When the reaction SiH2Cl2(g) → SiH2Cl* + Cl* (dissociative adsorption) at two neighbouring atoms of a step's edge (bare C and bare C) on bilayer-stepped 4H-SiC(0001), otherwise H-saturated (A = 2.62 nm² per surface cell) is calculated with r2SCAN+rVV10, the length of the new Si-C bond in the product is 1.93 Å and the length of the new Cl-C bond in the product is 1.83 Å.